Simulation summary

- Ta<sub>2</sub>VW<sub>5</sub> in I4/mmm, tetragonal: r2SCAN second-order elastic constant C<sub>11</sub> 441 GPa, second-order elastic constant C<sub>12</sub> 191 GPa, second-order elastic constant C<sub>13</sub> 191 GPa, second-order elastic constant C<sub>33</sub> 437 GPa, second-order elastic constant C<sub>44</sub> 89.0 GPa, second-order elastic constant C<sub>66</sub> 89.7 GPa
- LaRh<sub>5</sub>Sb<sub>2</sub> in Immm, orthorhombic: r2SCAN second-order elastic constant C<sub>11</sub> 193 GPa, second-order elastic constant C<sub>12</sub> 114 GPa, second-order elastic constant C<sub>13</sub> 116 GPa, second-order elastic constant C<sub>22</sub> 277 GPa, second-order elastic constant C<sub>23</sub> 136 GPa, second-order elastic constant C<sub>33</sub> 228 GPa
- AuSbS<sub>2</sub> in C2/c, monoclinic: r2SCAN+rVV10 second-order elastic constant C<sub>44</sub> 11.3 GPa, second-order elastic constant C<sub>55</sub> 18.1 GPa, second-order elastic constant C<sub>66</sub> 16.7 GPa, second-order elastic constant C<sub>15</sub> -9.9 GPa, second-order elastic constant C<sub>25</sub> -7.8 GPa, second-order elastic constant C<sub>35</sub> 2.4 GPa
- Zr4MnNiP2 in Pm: r2SCAN second-order elastic constant C<sub>44</sub> 104 GPa, second-order elastic constant C<sub>55</sub> 80.0 GPa, second-order elastic constant C<sub>66</sub> 88.6 GPa, second-order elastic constant C<sub>15</sub> -9.0 GPa, second-order elastic constant C<sub>25</sub> 5.6 GPa, second-order elastic constant C<sub>35</sub> -4.5 GPa
- CaCoGe<sub>2</sub> in Cmcm, orthorhombic: r2SCAN second-order elastic constant C<sub>44</sub> 44.9 GPa, second-order elastic constant C<sub>55</sub> 23.7 GPa, second-order elastic constant C<sub>66</sub> 19.1 GPa
- Sc3Mg2Co in Cmmm: r2SCAN second-order elastic constant C<sub>44</sub> 25.7 GPa, second-order elastic constant C<sub>55</sub> 23.5 GPa, second-order elastic constant C<sub>66</sub> 26.1 GPa
- Rb3PuO4(OH)2·H2O in P21/c: r2SCAN second-order elastic constant C<sub>44</sub> 10.1 GPa, second-order elastic constant C<sub>55</sub> 9.5 GPa, second-order elastic constant C<sub>66</sub> 11.9 GPa, second-order elastic constant C<sub>15</sub> -0.7 GPa, second-order elastic constant C<sub>25</sub> 0.9 GPa, second-order elastic constant C<sub>35</sub> 2.3 GPa
- Ba<sub>2</sub>YInTe<sub>5</sub> in Cmc2<sub>1</sub>, orthorhombic: r2SCAN+rVV10 second-order elastic constant C<sub>44</sub> 14.5 GPa, second-order elastic constant C<sub>55</sub> 29.4 GPa, second-order elastic constant C<sub>66</sub> 19.3 GPa
- ZrNiCuSi<sub>2</sub> in I-4m2, tetragonal: r2SCAN second-order elastic constant C<sub>11</sub> 269 GPa, second-order elastic constant C<sub>12</sub> 106 GPa, second-order elastic constant C<sub>13</sub> 128 GPa, second-order elastic constant C<sub>33</sub> 287 GPa, second-order elastic constant C<sub>44</sub> 107 GPa, second-order elastic constant C<sub>66</sub> 102 GPa
- Pd<sub>4</sub>Pt<sub>3</sub>P<sub>2</sub> in P-1, triclinic: r2SCAN second-order elastic constant C<sub>24</sub> 6.7 GPa, second-order elastic constant C<sub>25</sub> -1.2 GPa, second-order elastic constant C<sub>26</sub> 11.6 GPa, second-order elastic constant C<sub>34</sub> 1.7 GPa, second-order elastic constant C<sub>35</sub> -1.8 GPa, second-order elastic constant C<sub>36</sub> 6.0 GPa
- SrMn(SeO<sub>3</sub>)<sub>2</sub> in P2<sub>1</sub>/c, monoclinic: r2SCAN+U second-order elastic constant C<sub>46</sub> 3.6 GPa
- Bi<sub>2</sub>CoMnO<sub>6</sub> in C2/c, monoclinic: r2SCAN+U second-order elastic constant C<sub>44</sub> 65.9 GPa, second-order elastic constant C<sub>55</sub> 59.8 GPa, second-order elastic constant C<sub>66</sub> 63.9 GPa, second-order elastic constant C<sub>15</sub> 10.1 GPa, second-order elastic constant C<sub>25</sub> 4.3 GPa, second-order elastic constant C<sub>35</sub> -6.6 GPa
- ordered Ba<sub>0.8</sub>Ca<sub>0.2</sub>Te in R-3m, rhombohedral: r2SCAN+rVV10 second-order elastic constant C<sub>11</sub> 57.3 GPa, second-order elastic constant C<sub>12</sub> 18.2 GPa, second-order elastic constant C<sub>13</sub> 25.4 GPa, second-order elastic constant C<sub>33</sub> 52.3 GPa, second-order elastic constant C<sub>44</sub> 28.2 GPa, second-order elastic constant C<sub>14</sub> 10.3 GPa
- Cu2Ge2Ho in I4/mmm: r2SCAN second-order elastic constant C<sub>11</sub> 193 GPa, second-order elastic constant C<sub>12</sub> 62.7 GPa, second-order elastic constant C<sub>13</sub> 79.5 GPa, second-order elastic constant C<sub>33</sub> 193 GPa, second-order elastic constant C<sub>44</sub> 69.9 GPa, second-order elastic constant C<sub>66</sub> 52.3 GPa
- Ag<sub>6</sub>PtF<sub>12</sub> in R-3, rhombohedral: r2SCAN second-order elastic constant C<sub>11</sub> 82.8 GPa, second-order elastic constant C<sub>12</sub> 60.7 GPa, second-order elastic constant C<sub>13</sub> 51.8 GPa, second-order elastic constant C<sub>33</sub> 77.5 GPa, second-order elastic constant C<sub>44</sub> 8.5 GPa, second-order elastic constant C<sub>14</sub> 0.6 GPa
- CoNi<sub>2</sub> in Immm, orthorhombic: r2SCAN second-order elastic constant C<sub>11</sub> 441 GPa, second-order elastic constant C<sub>12</sub> 166 GPa, second-order elastic constant C<sub>13</sub> 75.2 GPa, second-order elastic constant C<sub>22</sub> 317 GPa, second-order elastic constant C<sub>23</sub> 174 GPa, second-order elastic constant C<sub>33</sub> 420 GPa